Simulation summary

[HSE] MgHg2Zn2Se5 [I-4m2]: atomic volume = 26.2 A^3/atom
[MACE-MPA-0 (machine-learned potential)] AgNi5 [P4/mmm, No. 123]: Hill shear modulus = 73.06 GPa, Young's modulus E in the Hill approximation = 191.7 GPa, elastic stiffness c11 = 304.0 GPa, elastic stiffness c12 = 76.50 GPa, elastic stiffness c13 = 142.0 GPa, elastic stiffness c33 = 203.6 GPa